DFT results

crystal & space group & case & method & remark & result \\
\hline
berlinite (AlPO4) & - & O vacancy, site 6c at 0.12 0.71 0.27 & r2SCAN with HSE06 band edges & further charges may be stable & (2+/0) level relative to the valence band maximum 2.52 eV; (2+/0) level's depth below the conduction band minimum 5.20 eV \\
m-ZrO2 & - & C-Si pair (C_O–Si_Zr) & hybrid DFT (HSE06) & - & (4+/3+) level relative to the valence band maximum 2.78 eV; (4+/3+) level's depth below the conduction band minimum 2.43 eV; (3+/2+) level relative to the valence band maximum 2.81 eV; (3+/2+) level's depth below the conduction band minimum 2.40 eV; (2+/2-) level relative to the valence band maximum 3.44 eV; (2+/2-) level's depth below the conduction band minimum 1.77 eV \\
Cd3O2S & Cc, #9 & Cd-on-S antisite & hybrid DFT (HSE06) & - & (2+/+) level relative to the valence band maximum 1.09 eV; (2+/+) level's depth below the conduction band minimum 0.05 eV; (+/0) level relative to the valence band maximum 1.13 eV; (+/0) level's depth below the conduction band minimum 0.01 eV \\
Rb3Pr3P4S16 & P-1, #2 & Rb vacancy, site 2i at 0.11 0.19 0.25, in the growth that favours it most & r2SCAN+rVV10 with HSE06 band edges & further charges may be stable & formation energy E_f of the defect with charge +1 for a Fermi level at the top of the valence band 1.09 eV; formation energy E_f of the defect with charge 0 for a Fermi level at the top of the valence band 0.83 eV; formation energy E_f of the defect with charge -1 for a Fermi level at the top of the valence band 1.67 eV \\
La2ZnPtO6 & P21/c, #14 & neutral Zn vacancy, Zn-rich & DFT (r2SCAN) & - & formation energy 4.25 eV \\
M'-YTaO4 & P2/c, #13 & Ta vacancy & r2SCAN with HSE06 band edges & - & number of unpaired spins in charge state +3 0.00; number of unpaired spins in charge state +2 1; number of unpaired spins in charge state +1 0.00; number of unpaired spins in charge state 0 1; number of unpaired spins in charge state -1 0.00; number of unpaired spins in charge state -5 0.00 \\
CaSn2O4(001) & Imma, #74 & top layer Sn2O4, then Sn, from the bulk band edges & DFT (r2SCAN) & - & ionization potential (IP) 5.12 eV \\
BaMgBiF & P4/nmm, #129 & Co on the Mg site, in the growth that favours it most & r2SCAN+rVV10 with HSE06 band edges & - & defect formation energy at mid-gap 1.28 eV \\
Y3InO(011) & Ama2, #40 & top layer Y, then In & r2SCAN+rVV10 & - & vacuum work function 2.99 eV \\
4H-SiC & - & interstitial F diffusion, singly negative & hybrid DFT (HSE06) & this method missed its lab check & barrier height for (0 0 1) in-plane migration 2.47 eV \\
α-Al2O3 & - & Zn-vacancy pair (Zn_Al–V_Al) & hybrid DFT (HSE06) & Zn_Al–v_Al(0) can rearrange into a lower defect; Zn_Al–v_Al can rearrange into a lower defect; the host may rearrange around v_Al(+1); v_Al can rearrange into a lower defect & E_bind (Zn_Al^- + V_Al^+ → (Zn_Al-V_Al)^0, positive = bound) 0.62 eV \\
ordered Mg0.25Cd0.25Zn0.5Se & I-42m, #121 & Li on the Mg site & r2SCAN+rVV10 with HSE06 band edges & further charges may be stable & number of unpaired spins in charge state 0 1; number of unpaired spins in charge state -1 0.00 \\
Fe2BP3O12(10-12) & P63/m, #176 & top layer O, then half a layer of O, half a layer of O, half a layer of O, P, P, Fe and 2 O, from the bulk band edges & hybrid DFT (HSE06) & - & electron affinity 6.64 eV \\
Cu2P7 & C2/m, #12 & self-trapped hole (STH) & DFT (r2SCAN) & no self-trapped carrier was found & energy gain of the trapped state over the delocalized state 0.00 eV \\
ZnGeAs2(10-11) & R3m, #160 & top layer As, then Ge and, on the other side, top layer Zn, then As & DFT (r2SCAN) & - & average surface formation energy 0.83 J m-2; average isotropic surface stress (positive = tensile) 2.2 N/m \\
Ca2O(OH)2 & P-3m1, #164 & - & r2SCAN+rVV10 & - & exfoliation energy normalised by in-plane area 22.2 meV Å⁻²; E_exfol/atom 33 meV per atom; exfoliation energy from a more stable stacking 33.6 meV Å⁻²; ionisation energy I of the free-standing layer 4.53 eV; single-layer electron affinity 0.66 eV \\
Ca3N2(0001) & R-3c, #167 & top layer N, then 3 Ca, from the bulk band edges & hybrid DFT (HSE06) & - & ionization potential (IP) 2.57 eV \\
CuHg2BS4 & I-4, #82 & N on the S site & DD-RSH-CAM & - & (0/-) level relative to the valence band maximum 1.13 eV; (0/-) level's depth below the conduction band minimum 0.37 eV \\
black phosphorus (P) & - & dilute substitutional B dopant & r2SCAN+rVV10 & - & ΔH_sol (elemental solute reference) 0.80 eV; E_sol at the solubility limit 1.79 eV; solute misfit volume -1.1 Å³ per solute atom \\
Pr9Ga4(110) & I4/m, #87 & top layer Pr, then Pr and Ga and, on the other side, top layer Ga, then Pr and Pr & DFT (r2SCAN) & - & average surface formation energy 1.02 J m-2; average isotropic surface stress (positive = tensile) 1.1 N/m \\
CrSb3S8 & R-3m & - & r2SCAN+rVV10 & - & magnetization M 0.16 μB per atom \\
ordered BeGe0.5Si0.5As2 & I-4, #82 & Si vacancy, in the growth that favours it most & r2SCAN with HSE06 band edges & - & defect formation energy at mid-gap 1.96 eV \\
CdBeS2(010) & Pmc21, #26 & top layer S, then Be, from the bulk band edges & DFT (r2SCAN) & - & electron affinity 3.86 eV \\
RuP3 & P-1, #2 & - & DFT (r2SCAN) & - & shortest P–P bond length 2.18 Å; nearest-neighbour bond length d(Ru–P) 2.29 Å \\
TaVB3 & Cmcm & (010) surface, ending in V over B & DFT (r2SCAN) & - & scalar surface stress ½ Tr f (positive if tensile) 2.1 N/m \\
Si2N2O & Cmc21, #36 & F-vacancy pair (F_O–V_N) & PBE0 & F_O–v_N can rearrange into a lower defect & (-/2-) level relative to the valence band maximum 5.31 eV \\
Ti2ZnC MAX phase(0001) & - & top layer Ti, then C & DFT (r2SCAN) & - & vacuum work function 4.76 eV \\
Bi2B8O15(100) & P-1, #2 & top layer BiB2O7, then BO, from the bulk band edges & DFT (r2SCAN) & - & electron affinity 2.25 eV \\
diamond-cubic Ge & Fd-3m, #227 & substitutional Cu dopant, in the growth that favours it most & r2SCAN with HSE06 band edges & further charges may be stable & formation energy E_f of the defect with charge 0 for a Fermi level at the top of the valence band 1.86 eV; formation energy E_f of the defect with charge -1 for a Fermi level at the top of the valence band 1.87 eV; formation energy E_f of the defect with charge -2 for a Fermi level at the top of the valence band 2.17 eV; formation energy E_f of the defect with charge -3 for a Fermi level at the top of the valence band 2.94 eV \\
Ba2MgGe2O7 & P-421m & - & DFT (r2SCAN) & - & energy above the convex hull 0.0 meV per atom; cohesive energy (E_coh) 5.39 eV atom⁻¹; ρ 4.72 g/cc \\
FeB-type YbCu(100) & - & top layer Yb, then Cu & DFT (r2SCAN) & - & scalar surface stress ½ Tr f (positive if tensile) 0.9 N/m \\
Ba4Ru3O10 & Cmce, #64 & - & DFT (r2SCAN) & - & magnetization M 0.00 μB per atom \\